Computed values

With MACE-MPA-0 (machine-learned potential), we obtain for ordered Hg0.5Mg0.5S0.25Te0.75 [Pmmm] (remark: without LO-TO splitting) a highest-frequency Γ mode without LO–TO splitting of 174 cm⁻¹.